At the PBE level, Li2TiMoO6 (space group R3) (-3% biaxial strain in the (11-20) plane) shows a theoretical smallest valence-to-conduction band gap at the same k-point of 2.627 eV. According to PBEsol, InSc2BiN4 (space group P4/mmm) (on the lattice of YSc2InN4) has an average nearest-neighbor distance ⟨d_NN⟩ of 2.314 Å and a ⟨d⟩ from the Bi site to its 6 NNs of 2.316 Å. At the PBE level, VTi2ZrS8 (space group P2/m) (remark: doubtful: it includes the strain energy of another functional's geometry) shows a ΔH_f of -1.08 eV atom⁻¹. At the SevenNet-0 (machine-learned potential) level, TiSi3C4 (space group P3m1) shows a G_H of 84.15 GPa, an E_Hill of 221.5 GPa, a stiffness matrix element C11 of 341.2 GPa, a stiffness matrix element C12 of 141.2 GPa, a stiffness matrix element C13 of 117.7 GPa and a stiffness matrix element C33 of 374.4 GPa. According to LDA, 1T-platinum disulfide (-3.6% biaxial strain in the (0001) plane) (remark: doubtful: it relaxed to a cell whose proportions differ from the given one's by over 8%) has a frequency of the lowest Γ-point optical mode (negative values denote imaginary frequencies) of 309.7 cm-1. According to PBEsol, TiZr2HfO8 (space group P-42m) (+1.5% uniaxial strain along [001]) has a mean strain normal to the load axis of -0.403 %. At the PBEsol level, BaPbZr2O6 (space group Pmm2) shows a V/N of 14.6 A^3/atom. According to LDA, NiPt2Co (space group P3m1) (-1.5% biaxial strain in the (0001) plane) has a net magnetization of 0.77 Bohr magnetons per atom.